ZrZnCu4 (space group F-43m) / OFR2 / ΔEf: -0.17 eV atom⁻¹
LuZr2NbO8 (space group I-4) / mBEEF (remark: doubtful: it includes the strain energy of another functional's geometry) / ΔEf: -3.55 eV atom⁻¹